formula  space group  case  functional  remark  result  measured
Ba2InRuO6  P-3m1, no. 164  -  DFT-r2SCAN  -  magnetic moment per atom 0.00 μB per atom  -
BaLaMn2O6(100)  P4/mmm, no. 123  BaLaO2 termination above Mn2O4  DFT-r2SCAN  -  electron work function 1.82 eV  -
Mg2ZnSb2(01-11)  P3m1, no. 156  Sb termination above Mg  DFT-r2SCAN  -  electron work function 4.26 eV  -
zincblende Si0.5Ge0.5  -  B_Ge–F_i pair, ordered alloy structure  DFT-r2SCAN  B_Ge–F_i can rearrange into a lower defect; F_i can rearrange into a lower defect  binding energy (energy released on pairing) for B_Ge¹⁻ + F_i¹⁻ → (B_Ge-F_i)²⁻ -0.29 eV  -
ZrSnTe  P4/nmm  (001) surface, ending in Te over Zr  DFT-r2SCAN  -  electron work function 4.71 eV  -
BiMnO(PO4)  P2_1/c, no. 14  (010) slab, O termination above O  r2SCAN+U  -  empty surface state depth below E_C 0.49 eV; tensile surface stress τ averaged over in-plane directions 0.6 N/m  -
AgNiF5  C2/c  -  r2SCAN+U  -  V/N 13.2 A^3/atom  -
CaCu2O4  I4_1/a, no. 88  point defect Li_Ca, in equilibrium with the host's decomposition products  r2SCAN with HSE06 band edges  -  formation energy E_f of the defect with charge +1 for a Fermi level at the top of the valence band 2.34 eV; formation energy E_f of the defect with charge -1 for a Fermi level at the top of the valence band 3.75 eV  -
β-Ga2O3  C2/m  Cl on O's site next to Li on Ga's site  DFT-HSE06  -  donor level (1+/0) above E_v 1.03 eV; donor level (1+/0) below E_c 3.15 eV; acceptor level (0/1−) above E_v 1.32 eV; acceptor level (0/1−) below E_c 2.87 eV  -
SrMg2Au  Cmcm  (100) surface, ending in SrMg2Au over SrMg2Au  DFT-r2SCAN  -  electron work function 3.13 eV  -
ditantalum pentoxide(010)  Pmmn, no. 59  O termination above TaO, from the bulk band edges  DFT-r2SCAN  -  electron affinity χ 4.33 eV  Ta2O5 (phase not stated): electron affinity = 3.3 eV
ordered ZnTe0.2Se0.8  I-4m2, no. 119  point defect Te_Zn, atomic position 4e: 0, 0, 0.19  r2SCAN with HSE06 band edges  further charges may be stable  ZPL (e⁻ capture at q = +1) 1.38 eV; E_rel (e⁻ capture at q = +1) 0.45 eV; ⟨ħω⟩ (e⁻ capture, initial q = +1) 18 meV; classical energy barrier to non-radiative electron capture by the defect in charge state +1 0.49 eV; emission maximum assuming radiative electron capture by a center of charge +1 0.94 eV; 300 K emission peak width (FWHM) for capture of a CBM electron by the +1 charge state 0.37 eV  -